DFT results

| Formula | Symmetry | Method | Remark | Formation energy [eV/atom] |
|---|---|---|---|---|
| K3F2Br | Immm | PBEsol | - | -2.41 |
| SrMgGa2 | Fm-3m, #225 | MACE-MPA-0 (machine-learned potential) | - | -0.27 |
| K2HgSiS4 | I-42m | HSE06 | - | -0.85 |
| Nb2Ni3Co | R-3m, #166 | AM05 | doubtful: it includes the strain energy of another functional's geometry | -0.20 |
| BaAu3Si | I4mm | TM | - | -0.47 |
| TiNI | P4/nmm, #129 | SevenNet-0 (machine-learned potential) | doubtful: it includes the strain energy of another functional's geometry | -1.13 |
| V2Al3 | C2/m, #12 | LDA | doubtful: it includes the strain energy of another functional's geometry | -0.22 |
| CdRhF6 | R-3, #148 | SevenNet-l3i5 (machine-learned potential) | - | -1.80 |
| Sc3Tl2InTe6 | C2/m | PBEsol | - | -0.88 |
| ZnAlSiN3 | P21 | optB88-vdW | doubtful: it includes the strain energy of another functional's geometry | -1.21 |
| SrAuLiSi2 | I-4m2, #119 | WC | - | -0.53 |
| RbIn2 | Imma, #74 | PBEsol | - | -0.13 |